Simulation summary

formula  symmetry  case  method  remark  result
PbGeSi6  R3m  -  r²SCAN  -  volume 22 Å³ per atom
Li2ZnGeS4  I-42m  -  HSE06  -  formation energy -1.0 eV per atom
ordered Mg0.8Zn0.2O  R-3m  -  mBJ  -  hole mass (harmonic mean over directions) 2.291 m_e
MgRhPtAl  F-43m  -  r²SCAN  -  volume 14 Å³ per atom
Sc3Si2  P4/mbm  -  r²SCAN  -  resistivity from phonons at 300 K (in the basal plane) 50.42 μΩ cm; resistivity from phonons at 300 K (along c) 100.6 μΩ cm; electron-phonon coupling constant λ 0.489; electrons' mean free path at 300 K 2.845 nm
Ag2CdGeSe2S2  P1  -  HSE06  -  formation energy -0.4 eV per atom
Hf3S2Se2Te2  P3m1  -0.75% (0001) biaxial strain  r²SCAN  -  calculated band gap 0.0 eV
Ag2Au  I4/mmm  -  EAM (force field)  -  lowest optical phonon at the zone centre (negative if imaginary) 83.97 cm⁻¹
KInS  P21/m  -  PBEsol  doubtful  static dielectric constant 16
ordered Ba1.5Sr0.5AuO2I  Cm  -  PBEsol  -  calculated smallest direct gap 2.141 eV
Zr2Nb2CO3  Cmmm  -  MACE-MPA-0 (machine-learned potential)  doubtful: it relaxed to a cell whose proportions differ from the given one's by over 8%  volume 12 Å³ per atom
Rb2TiF4Cl2  C2/m  -  HSE06  -  volume 22 Å³ per atom
ordered AlP0.5As0.25Sb0.25  Amm2  -  GFN1-xTB (tight binding)  without LO-TO splitting  highest zone-center phonon 414 cm⁻¹
MgTlO6Br  P312  -  MACE-MPA-0 (machine-learned potential)  -  volume 12 Å³ per atom
KSr2AsO  P4/mmm  -  WC  -  electron effective mass 0.13 electron masses
Mg4Mn4Si3Ge  I4mm  -  rev-vdW-DF2  not the ground state  magnetic moment 0.6 μB per atom
ordered ZnSe0.5Te0.5  Pmc21  -  LDA  -  hole mass (harmonic mean over directions) 0.212 m_e
TiVNi6  Cmmm  -  PBEsol  -  elastic Debye temperature 521.4 K
TiAgF6  P-1  +1.5% (001) biaxial strain  HSE06  -  calculated band gap 2.6 eV
V2Rh  Fd-3m  -  rSCAN  -  volume 13 Å³ per atom
VCo3Ga2  P4/mmm  -  PBEsol  -  density of states within about 0.2 eV of the Fermi level 0.737 states/eV per atom; shear modulus (Hill average) 96.48 GPa; Young's modulus (Hill average) 251.9 GPa; elastic constant C11 329.7 GPa; elastic constant C12 139.7 GPa; elastic constant C13 180.2 GPa
Mo3Sb  Pm-3n  -  WC  -  density of states within about 0.2 eV of the Fermi level 0.605 states/eV per atom
CsPdCl3  C2/m  with the lattice vectors of CsPdBr3  SevenNet-0 (machine-learned potential)  doubtful: it relaxed to a cell whose proportions differ from the given one's by over 8%  lowest optical phonon at the zone centre (negative if imaginary) -35.88 cm⁻¹
RhAl3  Pm-3n  -  SevenNet-0 (machine-learned potential)  -  longitudinal speed of sound in a polycrystal 6.043 km/s; transverse speed of sound in a polycrystal 2.698 km/s; elastic Debye temperature 368.3 K